Ba on Hf's site next to N on O's site in monoclinic HfO2 (P21/c) (charge +2, spin 1/2, on the O site with 3 Hf at a mean 2.08 Å, about C1 symmetry, nucleus: Ba with 9 O at 2.32 to 3.16 Å and 1 N at 2.85 Å, part of the defect, 2.85 Å from the atom with the most spin) was studied in PBEsol on HSE06 geometries, where its quadrupole coupling constant eQV_zz/h of ¹³⁷Ba equals 163 MHz and its local spin population from Voronoi analysis equals 0.004 electrons.